- Si: silicon with 1 As added and 3 Si removed, in charge state −1, structure 64e0c0: r²SCAN energy referenced to the starting point -1.13 eV
- HfO2: polar orthorhombic HfO2 with 5 H added, in charge state +1, structure d65b38: PBEsol energy referenced to the starting point -0.43 eV